Q: What does PBEsol give for a neutral Ga antisite on the P site in GaAlNP [#25] (32-atom cell)?
A: The average outward displacement of the defect's nearest neighbors is 0.137 Å and the largest host-atom relaxation distance is 0.336 Å.